First-principles data

Task: estimate the PBEsol result for AsNbO4 [#65].
Answer: hole mass (harmonic mean over directions) 1.592 m_e, shear modulus (Hill average) 79.81 GPa and Young's modulus (Hill average) 206.2 GPa

Task: estimate the PBEsol result for Sn2InLiO6 [#25] (remark: doubtful).
Answer: hole mass (harmonic mean over directions) 3.211 m_e

Task: estimate the PBE result for rhombohedral lanthanum aluminum oxide [#167].
Answer: hole mass (harmonic mean over directions) 1.652 m_e

Task: estimate the PBE result for NbTaLi2O6 [#146].
Answer: hole mass (harmonic mean over directions) 1.953 m_e